First-principles data

[r2SCAN+rVV10] vitreous LaAlO3, reaction Al-O + H2O → Al-OH + H-O of one molecule with one Al-O bond, at one 1.71 Å bond picked for a low transition state, with the attacked Al bonded to 4 O, and the leaving O to 1 Al and 2 La at angles of 128° and 130° to the bond, with the molecule beside it, before it reacts (remark: a learned potential made the glass; other bonds change too): separation between the Al under attack and the departing O = 1.74 Å, r(Al_attacked–O_molecule) = 3.12 Å, distance of the transferred hydrogen atom from the molecule's oxygen atom = 1.01 Å, d(O_leaving–H_transferred) = 1.56 Å